Simulation summary

When Y2ZrP3 (I4/mmm) (+1% biaxial strain in the (001) plane, other dimensions held) is calculated with HSE (remark: without LO-TO splitting), the highest-frequency Γ mode without LO–TO splitting is 341 1/cm.

When hexagonal SrNi2In3 (P6/mmm, #191) is calculated with PBEsol+DMFT, the largest long-lived d-shell local moment in the paramagnetic state is 0.082 μB, the largest equal-time local magnetic moment of any d shell is 0.934 μB and the mass enhancement factor is 1.222.

We ran GGA-PBEsol on HfIrRh2 (P4/mmm) and found that its frequency of the lowest Γ-point optical mode (negative values denote imaginary frequencies) is 123.0 1/cm, its phonon resistivity ρph perpendicular to c at T = 300 K is 10.68 μΩ cm, its c-axis ρe-ph at 300 K is 8.889 μΩ cm, its λ is 0.329 and its electron mean free path (EMFP) at 300 K is 9.070 nm.

When BaCu2P4 (I4/mmm) is calculated with GGA-PBEsol (remark: without LO-TO splitting), the highest-frequency Γ mode without LO–TO splitting is 480 1/cm.

We ran LDA on tetragonal Hf2CuSn (P4/mmm, #123) and found that its D(E) averaged from about 0.2 eV below to about 0.2 eV above EF is 0.775 states/eV per atom and its mean Fermi speed is 3.804 10⁵ m/s.

We ran GGA-PBEsol on ε-FeSi (P213) (+1% biaxial strain in the (001) plane) and found that its frequency of the lowest Γ-point optical mode (negative values denote imaginary frequencies) is 206.5 1/cm, its κl,avg (300 K) is 20.97 W m-1 K-1 and its average lattice thermal conductivity of the isotopically pure crystal at 300 K is 21.41 W m-1 K-1. As measured, unstrained FeSi (P213) has a thermal conductivity of 10.13 W/(m K) (293 K).

We ran vdW-DF2 on orthorhombic gold difluoride (Cmce, #64) (uniaxial [001] strain of -2%) (remark: doubtful: the differences between the cells may be largely numerical noise or rounding; without LO-TO splitting) and found that its highest-frequency Γ mode without LO–TO splitting is 426 1/cm.

When K2HOCl (P21/m) (+2% uniaxial strain along [001]) is calculated with PBEsol+D3, the elastic strain energy is 0.840 meV atom⁻¹ and the σ (uniaxial, tension positive) is 0.681 GPa.

When tetragonal InGa2AlP4 (P-4m2, #115) (biaxial ε∥ = +1%, (001) plane) is calculated with HSE, the calculated electronic band gap is 2.14 eV.

We ran SOGGA on trigonal Mg2Zn4S5Te (P3, #143) and found that its me* is 0.17 m₀.

When Sn3SeS5 (R3) is calculated with HSE06+D3(BJ), the calculated electronic band gap is 1.97 eV.

We ran rev-vdW-DF2 on rocksalt barium telluride (Fm-3m, #225) (biaxial ε∥ = -1.5%, (110) plane) and found that its elastic strain energy is 3.647 meV atom⁻¹ and its ⟨σ∥⟩ (tension positive) is -0.917 GPa.